* 3C-SiC (space group F-43m), (110) surface, 9.2 Å film, hydrogen-capped: DFT (PBEsol) ionization potential 5.09 eV